Calculated properties

When monoclinic LiMg$_{2}$Sc$_{2}$AsS$_{4}$ (#12) (carriers: holes) is calculated with HSE06 without spin-orbit coupling, averaged at 300 K, over all directions, the mean hole mass in HSE06 without spin-orbit coupling is 0.44 mₑ.